Calculated properties

[PBE+D3(BJ)] Bi3Te2S (P-3m1), I substituting for S, 1 in 6: theoretical energy gap between occupied and unoccupied states = 0.000 eV, theoretical largest spacing between adjacent energy levels near the Fermi level = 0.202 eV